Task: estimate the HSE06 hybrid DFT result for a Si vacancy near the interface of SiO2 on 4H-SiC(11-20) (6.8 Å into the 4H-SiC from interface 2, at a site bonded to 4 C) (remark: one site in one model; this method missed its lab check).
Answer: vertical -1 → -2 trap level referenced to the VBM of 4H-SiC 2.80 eV, E_relax after vertical transition (-1 → -2) 0.37 eV, vertical -2 → -1 trap level referenced to the VBM of 4H-SiC 2.09 eV, E_relax after vertical transition (-2 → -1) 0.34 eV and ΔQ (-1/-2) 0.8 amu^½ Å